DFT results

At the hybrid DFT (HSE06) level, a defect pair of a Hf-on-Al substitution and a missing N atom in wurtzite AlN [P6<sub>3</sub>mc] (μ<sub>tot</sub>(q = -1) = 1 μB, μ<sub>tot</sub>(q = -2) = 0 μB) shows a generalized coordinate change ΔQ, charge states -1/-2 of 1.24 amu^½ Å and a max. atomic displacement, -1/-2 of 0.10 angstrom.
According to hybrid DFT (HSE06), Si on C's site next to interstitial O in 4H-SiC [P63mc] (on the quasi-cubic site of C, net spin 1 μB at charge +3 and 0 μB at charge +2) (remark: one charge is never the lowest (negative U)) has a generalized coordinate change ΔQ, charge states +3/+2 of 1.38 amu^½ Å and a max. atomic displacement, +3/+2 of 0.18 angstrom.